{"compound": "Si (elemental silicon)", "system": "Hᵢ, charge 0, spin 1/2, about D3d symmetry, nucleus: Si with 4 Si at 2.35 to 2.36 Å, 5.69 Å from the atom with the most spin, mean of 6 alike", "method": "DD-PBE0 on HSE06 geometries", "remark": "this charge is never the stable one; probably depends on the cell's size; the isotropic part lacks core polarization", "isotropic ²⁹Si hyperfine coupling a [MHz]": -25.8, "axial ²⁹Si hyperfine coupling b (A∥ = a + 2b) [MHz]": -0.81}
{"compound": "SiO2 on Si(110)", "system": "Si dangling bond (backed by three Si, a centre of the Pb family) near the interface, 0.9 Å into the Si from interface 1, total charge 0, reaction: Si• + HCl → Si-Cl + H", "method": "LC-ωPBE + transition-state theory with a kT/h prefactor", "remark": "one path at one site in one model; the released atom ends up bonded, not free; not checked against measurements", "log10 of the zero-point-corrected forward rate per second (at 125 °C)": 10.1, "log10 of the zero-point-corrected forward rate per second (at 400 °C)": 11.5, "log10 of the zero-point-corrected reverse rate per second (at 125 °C)": -3.2, "log10 of the zero-point-corrected reverse rate per second (at 400 °C)": 3.6}
{"compound": "hydrogenated amorphous silicon nitride (a-SiN:H, 20 at.% H, Si₄₄N₆₂H₂₆ supercell)", "system": "reaction Si-N + NH3 → Si-NH2 + H-N of one molecule with one Si-N bond, at one 1.78 Å bond picked for a low transition state, with the attacked Si bonded to 1 H and 3 N, and the leaving N to 3 Si at angles of 107° and 120° to the bond, with the molecule beside it, before it reacts", "method": "r2SCAN+rVV10", "remark": "the glass is a bond-switching model", "distance from the attacked Si to the leaving N [Å]": 1.98, "distance from the attacked Si to the molecule's N [Å]": 1.97, "distance from the molecule's N to the transferred H [Å]": 1.02, "distance from the leaving N to the transferred H [Å]": 2.62}
{"compound": "low-density amorphous InGaZnO₄ (4.75 g/cm³)", "system": "O atom (bonded to 1 In and 2 Ga; 3.91 Å from the defect) at an O vacancy holding one H (charge -1; as H on metal; the missing O was bonded to 1 In and 3 Zn; nearest metals Zn at 1.7 Å, In at 2.0 Å, Zn at 2.3 Å, Zn at 3.1 Å and Zn at 3.2 Å)", "method": "LAK on r2SCAN geometries", "remark": "such values missed their lab check; a learned potential made the glass; it may ionize in a larger cell; metals trap two of the electrons, and in HSE06 such forms are almost never as stable as charge +1", "quadrupole coupling C_Q of ¹⁷O [MHz]": 4.53}